DFT results

According to r²SCAN+D4, Hg2S3SeSi [P1] (remark: doubtful: it includes the strain energy of another functional's geometry) has an enthalpy of formation of -0.46 eV/atom.
At the HSE level, GaZnZr4 [I422] (remark: doubtful: it includes the strain energy of another functional's geometry) shows an enthalpy of formation of -0.33 eV/atom.
According to HSE, Al3AsP2 [P3m1] (remark: doubtful: it includes the strain energy of another functional's geometry) has an enthalpy of formation of -0.70 eV/atom.
At the LDA level, NiRh4 [I4/m] shows an enthalpy of formation of 0.03 eV/atom.
At the PBEsol+D3(BJ) level, NaRbBi2Se4 [C2] shows an enthalpy of formation of -0.65 eV/atom.
According to MACE-MPA-0 (machine-learned potential), AgCl4Li3 [I-42m] has an enthalpy of formation of -1.59 eV/atom.
According to GGA-PBEsol, ordered InP0.125As0.75Sb0.125 [R3m] has an enthalpy of formation of -0.17 eV/atom.
At the GGA-PBEsol level, ordered Ga0.5Al0.5BAs2 [Amm2] shows an enthalpy of formation of 0.00 eV/atom.